First-principles data

MACE-MPA-0 (machine-learned potential) predicts that cubic YOH (F-43m) has an E_f of -2.41 eV per atom. MACE-MPA-0 (machine-learned potential) predicts that CuAlS2 (P63/mmc) has an E_f of -0.73 eV per atom.